Q: What does r2SCAN with a full core hole give for an O atom (neighbours Ga at 1.82 Å (which has 4 O), Ga at 1.88 Å (5 O), Zn at 2.06 Å (5 O)) in amorphous In-Ga-Zn-O (In:Ga:Zn = 1:4:1) (quenched sample no. 8, free of defects, convolved with a 1 eV broadening function, energies calibrated on the observed peak of ZnO) (remark: such values missed their lab check; a learned potential made the glass)?
A: The onset of the O K-edge absorption (where the cross-section reaches 0.25 Mb) is 532.23 eV, the centroid of the O K-edge absorption (over 528 to 548 eV) is 538.80 eV, the peak energy of the O K-edge absorption (1st of 2 peaks) is 535.0 eV and the peak energy of the O K-edge absorption (2nd of 2 peaks) is 538.1 eV.